{"compound": "Zn4OTe3", "space_group": "No. 215", "system": "ε_biax = +3% in the (001) plane", "method": "r²SCAN", "volume per atom [Å³/atom]": 24.0}